Within GGA-PBEsol, KBiHf2O6 (P4mm, #99) (remark: without LO-TO splitting) is found to have a highest optical phonon frequency at Γ of 786 cm^-1.
Within GFN1-xTB (tight binding), In2PAs (R3m, #160) (+3% (0001) biaxial strain, out-of-plane dimension fixed) (remark: without LO-TO splitting) is found to have a highest optical phonon frequency at Γ of 316 cm^-1.